Relaxed structures from a DFT study of interstitial H near the interface of Al2O3 on Ge(001)

They can include metastable forms and reference structures, such as a clean host or a free molecule. Learned potentials proposed many of the starting structures, and made any amorphous part.

A periodic cell (Al104Ge192H9O180, charge -1), relaxed in HSE06:
485
Lattice="11.3521 11.3521 0 -11.3521 11.3521 0 0.9681 0.4424 29.8057" pbc="T T T"
O -2.819 8.722 0.089
O 8.538 8.715 0.066
Ge 5.012 10.508 0.426
Ge -6.382 10.525 0.499
Ge 2.052 13.259 0.503
Ge 4.374 15.566 0.492
Ge 3.699 3.685 0.73
Ge 7.469 12.741 0.666
Ge -3.933 12.791 0.698
Ge -0.768 16.193 0.739
Ge -0.722 4.769 0.755
Ge 1.085 6.482 0.76
Ge -3.875 7.417 0.823
Ge 1.061 17.878 0.807
Ge -3.884 18.751 0.769
Ge -1.466 9.69 0.866
Ge -9.281 13.157 0.925
Ge -1.464 21.041 0.85
Ge 3.333 11.603 1.886
Ge -5.497 14.303 1.862
Ge 0.294 14.348 1.918
Ge 5.969 14.258 1.912
Ge 2.969 5.625 2.042
Ge 5.821 8.72 1.965
Ge -5.507 8.757 2.006
Ge 3.06 17.078 1.965
Ge 0.245 2.953 2.081
Ge -2.493 5.789 2.077
Ge 0.238 8.413 2.052
Ge -8.062 11.44 2.094
Ge -2.538 17.15 2.091
Ge 0.222 19.788 2.087
Ge -2.598 11.409 2.165
Ge 8.757 11.379 2.183
Ge 1.738 10.067 3.214
Ge 4.438 7.173 3.314
Ge -4.08 15.712 3.338
Ge -4.023 4.374 3.369
Ge -6.892 7.224 3.353
Ge -9.631 9.981 3.351
Ge -1.083 12.873 3.381
Ge -1.144 1.497 3.472
Ge -4.021 9.997 3.549
Ge 7.308 9.957 3.523
Ge -6.731 12.899 3.518
Ge 4.617 12.91 3.48
Ge 1.744 15.633 3.462
Ge 1.643 4.298 3.601
Ge -1.184 7.192 3.611
Ge -1.204 18.54 3.611
Ge -2.61 2.936 4.833
Ge -5.425 5.817 4.79
Ge -8.282 8.586 4.849
Ge 3.069 8.627 4.755
Ge -11.024 11.43 4.831
Ge 0.349 11.449 4.773
Ge -2.587 14.299 4.762
Ge -5.438 17.163 4.789
Ge 5.957 11.445 4.904
Ge -5.38 11.464 4.94
Ge -8.215 14.261 4.928
Ge 3.15 14.268 4.899
Ge 0.288 17.065 4.871
Ge 0.236 5.742 4.962
Ge -2.593 8.625 4.965
Ge -2.607 19.967 4.972
Ge 4.493 10.015 6.235
Ge -1.169 15.677 6.245
Ge -1.2 4.329 6.306
Ge -4.021 7.181 6.306
Ge 1.677 7.227 6.266
Ge -6.847 10.023 6.263
Ge -1.11 10.075 6.254
Ge -9.64 12.839 6.309
Ge 1.72 12.843 6.279
Ge -3.938 12.891 6.287
Ge 7.37 12.874 6.302
Ge -6.812 15.742 6.269
Ge 4.548 15.74 6.261
Ge -4.034 18.523 6.306
Ge 1.674 18.518 6.286
Ge -1.131 21.408 6.283
Ge 0.258 2.928 7.693
Ge -2.589 5.765 7.714
Ge 3.117 5.806 7.68
Ge -5.429 8.629 7.697
Ge 0.261 8.634 7.693
Ge 5.914 8.63 7.688
Ge -8.227 11.425 7.717
Ge 3.124 11.427 7.698
Ge -2.517 11.481 7.703
Ge 8.812 11.472 7.714
Ge -5.385 14.317 7.685
Ge 0.262 14.279 7.668
Ge 5.944 14.308 7.698
Ge -2.565 17.108 7.681
Ge 3.12 17.126 7.698
Ge 0.255 19.955 7.696
Ge 1.686 4.376 9.094
Ge -1.163 7.202 9.12
Ge 4.514 7.221 9.108
Ge 1.683 10.04 9.1
Ge 7.359 10.045 9.105
Ge -3.977 10.052 9.096
Ge -6.802 12.876 9.108
Ge -1.122 12.892 9.131
Ge 4.534 12.869 9.116
Ge 10.215 12.889 9.137
Ge -3.959 15.706 9.111
Ge 1.684 15.705 9.101
Ge 7.372 15.703 9.125
Ge -1.166 18.537 9.124
Ge 4.517 18.565 9.108
Ge 1.682 21.375 9.098
Ge 3.082 2.92 10.516
Ge 0.286 5.798 10.547
Ge 5.974 5.807 10.474
Ge -2.583 8.629 10.543
Ge 3.079 8.624 10.514
Ge 8.764 8.62 10.542
Ge 0.309 11.478 10.519
Ge 11.657 11.469 10.511
Ge -2.555 14.295 10.547
Ge 3.072 14.257 10.532
Ge 0.287 17.139 10.549
Ge 5.962 17.155 10.489
Ge 3.082 19.967 10.514
Ge -5.354 11.494 10.551
Ge 5.988 11.491 10.557
Ge 8.787 14.296 10.553
Ge 4.549 4.375 11.824
Ge 4.539 15.721 11.834
Ge -6.853 10.06 11.875
Ge -1.143 10.098 11.891
Ge 4.49 10.062 11.884
Ge 10.209 10.092 11.887
Ge 1.677 1.507 12.004
Ge -1.109 4.334 11.951
Ge -4.018 7.198 11.964
Ge 7.332 7.196 11.968
Ge 1.678 7.255 11.986
Ge -3.926 12.893 12.024
Ge 1.674 12.854 12.026
Ge 7.419 12.893 12.027
Ge -1.106 15.679 11.957
Ge 1.681 18.598 11.987
Ge -2.526 5.772 13.329
Ge 3.165 5.761 13.261
Ge -5.5 8.651 13.313
Ge 5.847 8.652 13.314
Ge -5.421 14.388 13.315
Ge 5.924 14.385 13.322
Ge -2.527 17.118 13.328
Ge 3.162 17.106 13.271
Ge 0.254 8.763 13.365
Ge -8.22 11.418 13.396
Ge 3.128 11.415 13.414
Ge -2.414 11.495 13.433
Ge 8.938 11.493 13.424
Ge 0.258 20.111 13.361
Ge 0.198 2.864 13.461
Ge 0.196 14.212 13.475
Ge 1.787 4.31 14.649
Ge -4.021 10.084 14.61
Ge 7.328 10.09 14.602
Ge -1.18 7.307 14.695
Ge -6.712 12.841 14.719
Ge 4.636 12.84 14.734
Ge 1.787 15.655 14.662
Ge -1.18 18.658 14.687
Ge 4.462 7.188 14.761
Ge -3.895 15.665 14.783
Ge 7.453 15.672 14.778
Ge 4.468 18.539 14.76
Ge 1.626 10.145 14.929
Ge 1.638 21.496 14.92
Ge 10.117 12.973 15.139
Ge -1.239 12.975 15.152
Ge 0.406 5.892 15.844
Ge 0.403 17.242 15.837
Ge -5.088 6.053 16.004
Ge 6.264 6.053 15.994
Ge -2.811 8.58 16.045
Ge 8.538 8.581 16.026
Ge -4.922 11.84 15.986
Ge 6.441 11.848 15.988
Ge -8.254 14.141 16.103
Ge 3.099 14.14 16.123
Ge 2.773 8.356 16.156
Ge 2.78 19.703 16.157
Ge -3.437 13.818 16.395
Ge 7.925 13.83 16.384
Ge 0.575 0.446 16.561
Ge 0.564 11.798 16.577
O -3.897 7.244 16.683
O 7.449 7.252 16.664
O 1.493 7.068 16.825
O 1.499 18.411 16.815
H -0.311 5.208 17.022
H -0.315 16.568 17.022
O 1.765 1.911 17.085
O 1.761 13.264 17.103
O 3.592 9.134 17.448
O -2.249 9.494 17.387
O 9.098 9.503 17.364
H -5.452 11.485 17.361
H 5.921 11.48 17.362
O -4.972 14.487 17.371
O 6.397 14.516 17.374
O -7.75 9.101 17.463
O 3.58 3.549 17.635
O 5.787 5.849 17.717
O 3.589 14.891 17.654
O 5.779 17.204 17.726
O 8.72 13.699 18.048
O 0.338 11.012 18.089
O -2.647 13.675 18.064
O 0.362 22.353 18.07
O -4.864 9.159 18.209
O 6.478 9.166 18.188
Al -6.099 15.578 18.394
Al 5.255 15.578 18.406
Al 6.591 7.364 18.543
Al 1.85 3.167 18.569
Al 0.995 6.774 18.594
Al -4.738 7.354 18.552
Al 1.838 14.505 18.585
Al 0.997 18.104 18.581
Al -6.558 9.17 18.687
Al 4.784 9.195 18.674
O 1.693 5.107 18.808
O 1.701 16.442 18.795
O 0.066 3.083 18.967
Al -2.982 9.37 19.002
Al 8.353 9.379 18.971
Al -4.302 13.753 18.983
Al 7.07 13.79 18.977
O 0.056 14.418 18.995
O 1.271 8.347 19.177
O -5.546 12.59 19.188
O 5.8 12.658 19.201
O 1.262 19.678 19.161
O -0.592 6.22 19.333
O -0.594 17.555 19.319
O -3.198 7.576 19.394
Al 0.346 9.795 19.387
O -3.21 18.939 19.369
Al 0.355 21.137 19.366
Al 9.881 13.596 19.532
O -6.273 7.679 19.58
O 5.048 7.7 19.558
Al -1.492 13.575 19.558
O -4.762 15.291 19.713
O 6.613 15.322 19.731
O 4.366 4.791 19.809
O -1.278 9.164 19.839
O 4.372 16.124 19.836
O -1.282 20.525 19.808
O -6.886 10.386 19.921
O 4.461 10.438 19.884
Al -0.133 4.594 20.028
O 7.723 10.685 20.007
Al -0.159 15.933 20.043
O -3.619 10.65 20.062
O 2.494 3.025 20.214
Al -5.306 11.269 20.203
Al 6.038 11.314 20.185
O 2.493 14.375 20.233
Al 2.72 4.942 20.333
Al -1.556 7.441 20.341
O 8.129 13.266 20.337
Al 2.713 16.285 20.323
Al -1.544 18.801 20.297
O -3.245 13.245 20.357
O 10.282 12.068 20.536
O -1.096 12.069 20.591
O -1.566 3.753 20.677
O 1.357 10.729 20.685
O -1.589 15.094 20.69
O 1.371 22.047 20.678
Al 3.103 10.523 21.047
O 2.966 6.59 21.09
Al -8.243 10.475 21.082
Al -5.722 15.792 21.124
Al 5.633 15.785 21.142
O 2.964 17.939 21.056
O 1.074 4.98 21.277
Al 4.538 7.524 21.267
Al 8.557 11.686 21.319
O 1.068 16.333 21.269
Al 4.536 18.853 21.266
Al -2.831 11.681 21.391
O 5.683 6.15 21.634
Al 11.637 11.801 21.633
Al -2.953 14.474 21.617
Al 8.428 14.487 21.609
O -0.182 7.386 21.719
Al 0.271 11.809 21.67
O 5.658 17.484 21.705
O -0.152 18.755 21.696
O -2.571 6.994 21.83
O -2.537 18.342 21.766
Al 2.746 2.404 21.86
Al 1.403 6.624 21.926
O 3.509 9.043 21.949
Al 2.73 13.758 21.882
Al 1.416 17.978 21.912
O 6.272 8.538 22.033
O -7.827 8.992 22.005
O -5.065 11.526 21.969
O 6.283 11.545 21.956
O -7.888 12.009 21.989
O 3.468 12.033 21.99
O -6.805 14.672 22.024
O -5.093 8.512 22.126
O 4.589 14.652 22.073
Al 7.102 7.002 22.203
O 0.987 1.9 22.3
Al -4.272 6.978 22.297
O 0.987 13.255 22.339
O -4.111 15.564 22.309
O 7.283 15.587 22.332
O 8.514 10.347 22.616
O -2.577 13.047 22.609
O 8.829 13.028 22.557
O -2.849 10.359 22.716
Al -6.427 11.95 23.027
Al 4.931 11.983 23.029
Al -1.289 18.463 23.02
Al -1.306 7.131 23.066
Al -4.577 9.863 23.134
Al 6.77 9.881 23.057
O 11.29 10.882 23.13
O -0.065 10.913 23.175
O 2.592 3.253 23.489
O 2.594 14.611 23.506
O 1.705 6.723 23.586
O 1.767 18.053 23.566
Al 3.845 9.131 23.698
Al -7.479 9.071 23.765
O -6.228 10.385 23.844
O 5.128 10.402 23.817
Al -7.028 14.825 23.78
Al 4.317 14.809 23.82
O -3.909 17.814 23.85
Al 9.758 10.247 23.904
Al 0.907 2.704 24.021
O -3.959 6.445 23.968
Al -1.581 10.297 24.011
Al 0.91 14.049 24.07
Al -4.208 15.947 24.082
Al 7.131 15.94 24.1
O -1.329 19.822 24.142
O -0.971 5.804 24.226
O 4.46 7.63 24.173
O -1.351 8.486 24.186
O -6.486 13.191 24.249
O -0.905 17.155 24.178
O 4.84 13.174 24.314
Al 8.887 13.183 24.274
Al -2.516 13.255 24.329
O -1.038 2.889 24.391
O -1.03 14.259 24.417
O -6.031 16.168 24.432
O 4.448 18.954 24.4
O 7.388 14.109 24.532
O 5.318 16.122 24.536
Al 1.064 22.256 24.535
O -8.739 10.031 24.64
O 2.602 10.044 24.635
Al 1.059 10.939 24.585
O -3.958 14.211 24.644
Al 0.773 5.948 24.727
Al 0.819 17.287 24.704
O 7.185 9.143 24.76
O -4.226 9.125 24.863
O 1.321 1.231 25.007
O 9.066 11.548 24.95
O -2.322 11.625 25.017
O 1.336 12.606 25.088
O 0.841 4.252 25.16
O 0.892 15.606 25.19
Al 4.89 6.403 25.264
Al 7.701 7.476 25.262
Al -1.371 4.386 25.375
Al -3.723 7.475 25.389
Al -1.377 15.777 25.357
Al 4.904 17.69 25.446
O -0.154 10.105 25.584
O -3.109 16.185 25.583
O -0.068 21.403 25.589
O -3.161 4.687 25.654
Al -0.656 8.285 25.942
Al -0.604 19.624 25.913
Al -6.125 12.864 25.993
O 0.645 7.022 26.127
O 6.614 11.702 26.14
Al 5.206 12.792 26.051
O 0.695 18.35 26.112
Al 6.463 9.944 26.223
O -4.764 11.744 26.168
O 6.336 6.942 26.276
Al -4.922 10 26.299
Al 7.345 14.559 26.29
O 3.667 5.943 26.44
O -2.324 7.659 26.42
Al 3.277 10.14 26.365
Al -8.087 10.186 26.374
O -7.602 11.976 26.41
O -2.286 19.006 26.358
O -5.018 6.875 26.484
O 3.743 11.925 26.483
Al -4.04 14.879 26.536
O 2.747 3.123 26.601
Al 8.439 11.642 26.683
Al -2.978 11.753 26.74
Al -9.21 12.815 26.664
O -5.73 14.381 26.711
O 2.763 14.453 26.71
O 3.76 17.238 26.725
Al 2.134 12.791 26.819
O 8.571 13.462 26.826
O 5.723 14.281 26.814
Al 0.942 3.832 26.948
O 2.799 8.501 26.932
O 4.926 9.568 26.912
O -0.879 4.024 27.04
O -6.469 9.636 26.977
O -2.884 13.58 26.957
Al 0.907 15.196 26.966
O -0.897 15.422 27.033
O 2.759 19.893 26.974
Al 2.145 6.85 27.208
O 1.696 10.953 27.216
O 7.947 9.944 27.287
O -3.437 10.003 27.347
O -9.611 11.034 27.252
Al 2.144 18.217 27.267
Al 3.511 4.448 27.416
Al -0.103 10.609 27.439
Al -0.036 21.912 27.437
O 0.623 2.152 27.471
O 10.018 11.716 27.548
O 0.579 13.536 27.529
O -0.668 8.946 27.647
O -1.382 11.787 27.59
Al 3.422 15.733 27.646
O -0.619 20.249 27.64
Al 10.172 13.598 27.734
O 1.801 5.118 27.795
Al -1.239 13.666 27.783
Al 9.006 8.648 27.907
Al -2.391 8.691 27.949
O 1.755 16.468 27.871
Al 6.564 6.626 28.033
O -4.39 16.208 27.984
Al -4.989 6.837 28.292
H -5.232 15.805 28.303
Al 3.991 8.495 28.355
Al 3.854 20.004 28.454
O 4.543 4.467 28.821
O 5.312 7.469 28.837
O -3.307 18.76 28.84
O 2.567 7.302 28.939
O -3.378 7.475 28.902
H 5.596 10.446 28.865
H -5.837 10.502 28.938
O 6.199 16.559 28.899
Al 2.186 10.938 28.973
Al -9.195 11.148 29.033
O 2.617 12.636 28.984
O 2.519 18.701 28.98
O -6.137 7.806 29.073
H -0.339 4.87 29.202
O -8.718 12.804 29.208
H -0.379 16.358 29.17
O 0.457 10.744 29.308
O 0.436 22.139 29.303
O 3.399 9.836 29.368
O 9.568 13.899 29.383
O 3.934 15.101 29.377
O -8.081 9.96 29.465
O -1.779 13.942 29.46
O 7.292 12.057 29.703
O -4.119 12.091 29.76
